rev-vdW-DF2 gives CH3OH(ads) on Ru(0001) precovered with cyclopentadienyl (Cp) groups at 1.9 per nm² (1.59 nm² cell) (remark: this method missed its lab check on clean surfaces; the clean surface's cell may differ in width) a change in E_ads with respect to the pristine surface (positive = less strongly bound) of 0.16 eV. rev-vdW-DF2 predicts that HF* on F-precovered Mo(321), 10.8 F nm⁻² (1.11 nm² cell) (remark: this method missed its lab check on clean surfaces; it binds differently on the clean surface) has a change in E_ads with respect to the pristine surface (positive = less strongly bound) of 0.31 eV.